At the r²SCAN+rVV10 shifted to the HSE06 gap level, PaAu2K2Te4 (C2/m, monoclinic) shows a long-wavelength refractive index of 2.79, an electronic dielectric constant of 7.76, an index of refraction at 589 nm of 3.23, a Δn(λ → ∞) of 0.480, a Δn(589 nm) of 0.570 and an E_onset (direct absorption, α = 1/μm) of 1.65 eV.
According to r²SCAN+U shifted to the HSE06 gap, Nb2NiMg2O8 (C2/c, monoclinic) has a long-wavelength refractive index of 2.08, an electronic dielectric constant of 4.31, an index of refraction at 589 nm of 2.13, a Δn(λ → ∞) of 0.059, a Δn(589 nm) of 0.063 and a V-number of 29.
At the r²SCAN+rVV10 shifted to the HSE06 gap level, Tl2Te2O5 (P21/c, monoclinic) shows a long-wavelength refractive index of 2.28, an electronic dielectric constant of 5.22, an index of refraction at 589 nm of 2.39, a Δn(λ → ∞) of 0.143, a Δn(589 nm) of 0.173 and a V-number of 16.
According to r²SCAN shifted to the HSE06 gap, Zr3PtSr4O12 (P-1, triclinic) has a long-wavelength refractive index of 2.07, an electronic dielectric constant of 4.28, an index of refraction at 589 nm of 2.12, a Δn(λ → ∞) of 0.014, a Δn(589 nm) of 0.015 and a V-number of 31.